DFT results

With OFR2, we obtain for the Ti-V-Rh compound Ti₂V₃Rh (R3̄m) a volume of 14.6 Å³ per atom.
Calculations on magnesium manganese arsenide (Mg₆MnAs₂) (P6̄2m) (uniaxial strain ∥ [0001]: +0.75%) with DFT-PBEsol yield an energy relative to the unstrained cell of 0.225 meV/atom and a uniaxial stress, positive in tension of 0.376 GPa.
Calculations on the Fe-Pt-Pd-Ag compound Fe₆PtPdAg₂ (P4mm) with MACE-MPA-0 (machine-learned potential) yield a volume of 14.1 Å³ per atom.
With MACE-MPA-0 (machine-learned potential), we obtain for Ag2CuAl6 (Immm) a bulk modulus of 83 GPa.
With vdW-DF, we obtain for the Ta-Cr-Os compound Ta₂CrOs (P4/mmm) a density of states within about 0.2 eV of the Fermi level of 0.361 states/eV per atom and a mean Fermi velocity of 3.839 10⁵ m/s.
Calculations on palladium zinc oxide (Pd₄ZnO₈) (R3̄m) with SevenNet-l3i5 (machine-learned potential) yield a volume of 12.9 Å³ per atom.
With r2SCAN+D3(BJ), we obtain for CClF3 (Cmc21) (at 6 GPa) a volume of 12.0 Å³ per atom.
With MACE-MPA-0 (machine-learned potential), we obtain for lead tin magnesium telluride (Pb₃SnMgTe₅) (R3m) a bulk modulus of 39 GPa.
With hybrid DFT (HSE06), we obtain for Li₃AsO₄ (P4̄3n) a computed smallest direct gap of 5.967 eV.
Calculations on SnGeSTe (Pm) (uniaxial strain ∥ [010]: -1.5%) with r2SCAN+rVV10 yield a lattice constant a of 4.750 Å, a lattice constant b of 3.964 Å, a lattice constant c of 11.24 Å, a density of 5.507 g/cm³, a mean distance to the nearest neighbour of 2.629 Å and a shortest distance from Te to its first shell of neighbours of 2.729 Å.
Calculations on Sn₄Ge₂S₃Te₃ (P2/m) (under an applied pressure of 4.5 GPa) with PET-MAD-S 1.6 (machine-learned potential) yield a volume of 25.1 Å³ per atom.
Calculations on In₄PAsSb₂ (Aem2) (under an applied pressure of 2 GPa) with DFT-PBEsol yield a volume of 29.4 Å³ per atom.